Computed values

r²SCAN+D3(BJ) run on rhombohedral CaLaAsS [No. 160] finished: energy of formation = -2.12 eV/atom
PBEsol run on tetragonal Hf₄C₃N [No. 123] finished: energy of formation = -1.27 eV/atom
optB88-vdW run on orthorhombic ordered V₃Mo₀.₅W₁.₅ [No. 38] (remark: doubtful: it includes the strain energy of another functional's geometry) finished: energy of formation = -0.08 eV/atom
mBEEF run on LiTiIrSn [F-43m] finished: energy of formation = -0.81 eV/atom
r2SCAN run on orthorhombic CaAl₂Te₄ [No. 66] finished: energy of formation = -0.94 eV/atom
PBEsol run on trigonal ordered Rb₀.₅Na₀.₅AgSe [No. 164] finished: energy of formation = -0.62 eV/atom
r2SCAN run on orthorhombic ordered LaSe₁.₅S₀.₅ [No. 44] finished: energy of formation = -1.98 eV/atom
PBEsol run on La5YMo2O12 [P1] (remark: not the ground state) finished: energy of formation = -2.96 eV/atom